Compound; Space group; Theory; Remark; E_mix (ref. Ta4WCr and V4WCr, both P4/mmm) [meV/atom]
Ta2V2WCr; P4mm, no. 99; LDA; doubtful: it includes the strain energy of another functional's geometry; 23.41